Simulation summary

formula; symmetry; theory; result
Ca3In2Ge; Cmmm; PET-MAD-S 1.6 (machine-learned potential); volume per atom 26.9 Å³ per atom
Ti3MoRu4; Pmmm; PET-MAD-S 1.6 (machine-learned potential); "Hill-averaged shear modulus G_H 81.60 GPa; Young's modulus (Voigt–Reuss–Hill average) 211.4 GPa; isotropic Poisson ratio (VRH) 0.295; polycrystalline longitudinal elastic wave velocity v_l 5.555 km/s; polycrystalline transverse sound velocity 2.994 km/s; Debye temperature Θ_D from the average sound velocity 406.4 K"